Ni8Ir2Zn [C2/m] by r2SCAN → μ0M 0.58 T, Fermi-level spin polarization -57 %
CeSr2F8 [I-42m] by r2SCAN shifted to the HSE06 gap → refractive index in the long-wavelength limit 1.52, electronic part of the relative permittivity (εel) 2.31, optical constant n at 589 nm 1.54, birefringence Δn at long wavelengths 0.002, birefringence value (Δn) at λ = 589 nm 0.001, Abbe number Vd 38
Ga2Rh3Ca [P6/mmm] by r2SCAN → Vzz(Ca) 0.65 ×10²¹ V/m², EFG asymmetry (Ca) 0.00, Ca NQCC (absolute value) 0.644 MHz, highest-frequency Ca NQR line 0.138 MHz, Vzz(Rh) -6.47 ×10²¹ V/m², EFG asymmetry (Rh) 0.80
AlW [Fd-3m] by r2SCAN → interband part of Im ε(ω) at a photon energy of 0.5 eV 68, interband part of Im ε(ω) at a photon energy of 0.75 eV 53, interband part of Im ε(ω) at a photon energy of 1 eV 41, interband part of Im ε(ω) at a photon energy of 1.25 eV 30, interband part of Im ε(ω) at a photon energy of 1.5 eV 28, interband part of Im ε(ω) at a photon energy of 2 eV 28
SnCuBiSe3 [P21/m] by r2SCAN+rVV10 → ΔHf -0.32 eV per atom
BiIn2IrO8 [Cmmm] by r2SCAN → average electron effective mass 4.70 m₀
Am2Cu3Ca4O8Cl4 [I4/mmm] by r2SCAN+U+rVV10 → computed electronic band gap Eg with SOC included 0.00 eV
Ti2TeS2 [P21/m] by r2SCAN → Fermi-level density of states 0.39 per eV per atom
RhCuNaF6 [P42nm] by r2SCAN+U → distance to the convex hull 23 meV per atom, density 4.62 g/cm^3
AlFeMgO4 [P4122] by r2SCAN+U → Pugh ratio (K/G) 2.04, longitudinal sound velocity 8.92 km s⁻¹, vt 4.86 km s⁻¹, average elastic wave velocity vm 5.42 km s⁻¹, characteristic Debye temperature Θ 752 K, minimum lattice thermal conductivity κ_min 2.3 W/(m·K); vs measured: AlFeMgO4 (spinel, Fd-3m): Debye temperature = 500 K
Rh2Zr3Si3 [Cmcm] by r2SCAN → interband part of Im ε(ω) at a photon energy of 3 eV 15, interband part of Im ε(ω) at a photon energy of 5 eV 10
AuAl [P21/m] by r2SCAN → optical absorption per unit volume of a small spherical particle in water between 400 and 700 nm 11 μm²/μm³, optical absorption per unit volume of a small spherical particle in water between 700 and 1350 nm 4.8 μm²/μm³
Ti2Ni2Pt [P4/mbm] by r2SCAN → R(450 nm) 56 %, R(550 nm) 52 %, R(633 nm) 48 %, R(650 nm) 49 %
sodium tetrafluoroaurate [I4/mcm] by r2SCAN → average QTAIM charge of Na 0.92 e, average QTAIM charge of Au 1.56 e, average QTAIM charge of F -0.62 e
Zr3Rh2Au3 [P-62m] by r2SCAN → Zr 4d projected DOS at the Fermi level (states/eV per Zr atom) 0.93, Rh 4d projected DOS at the Fermi level (states/eV per Rh atom) 0.24, Au 5d projected DOS at the Fermi level (states/eV per Au atom) 0.14
PdY3O6 [R-3] by r2SCAN → C11 219 GPa, C12 96.7 GPa, C13 124 GPa, C33 204 GPa, C44 55.1 GPa, C14 -2.7 GPa
C2H6O2N4 [P21/c] by r2SCAN+rVV10 → mn* at 3° to the bc-plane normal 1.1 m₀, conduction-band effective mass along b 4.3 m₀, electron mass 3° off the c-axis 11 m₀
AlZnCu4Hf2 [P-3m1] by r2SCAN → Hf 5d projected DOS at the Fermi level (states/eV per Hf atom) 0.78, Cu 3d projected DOS at the Fermi level (states/eV per Cu atom) 0.095, Zn 3d projected DOS at the Fermi level (states/eV per Zn atom) 0.010, Al 3p projected DOS at the Fermi level (states/eV per Al atom) 0.26
Y6Ge2Te3Se [C2/m] by r2SCAN+rVV10 → per-atom electron population of the occupied Y(4d) states 2.0, occupied Y 4d band centre relative to EF -3.16 eV, per-atom electron population of the occupied Ge(4s) states 1.3, occupied Ge 4s band centre relative to EF -8.43 eV, per-atom electron population of the occupied Ge(4p) states 3.3, occupied Ge 4p band centre relative to EF -1.98 eV
C15H17N3O3 [P-1] by r2SCAN+rVV10 shifted to the HSE06 gap → threshold energy for direct absorption of 1 per micrometer 4.70 eV, computed absorption onset relative to the band gap 0.02 eV, threshold energy for direct absorption of 10 per micrometer 4.78 eV, α at 589 nm (direct transitions only) 0.00 per μm, ideal PCE at 0.5 μm absorber thickness (direct transitions only) 0.0 %
Co3Ge [Pm-3m] by r2SCAN → interband part of Im ε(ω) at a photon energy of 0.5 eV 34, interband part of Im ε(ω) at a photon energy of 0.75 eV 32, interband part of Im ε(ω) at a photon energy of 1 eV 32, interband part of Im ε(ω) at a photon energy of 1.25 eV 19, interband part of Im ε(ω) at a photon energy of 1.5 eV 21, interband part of Im ε(ω) at a photon energy of 2 eV 17
Al3ZnAg12 [P4/mmm] by r2SCAN → Fermi-level density of states 0.29 per eV per atom
Al6NiY2Si4 [R-3m] by r2SCAN → per-atom electron population of the occupied Si(3p) states 3.2, occupied Si 3p band centre relative to EF -3.32 eV
RuHfInO6 [P42nm] by r2SCAN → Néel point 48 K, mean-field ordering temperature 81 K, θCW -113 K, spin wave (SW) bandwidth WSW 16 meV, max. magnon speed 7.8 km s⁻¹, slowest magnon speed 2.6 km s⁻¹